Computed values

In$_{2}$Si$_{2}$O$_{7}$ (space group P2$_{1}$/m), +1.5% [100] uniaxial strain by r2SCAN meta-GGA => m$_{e}$* 0.34 mₑ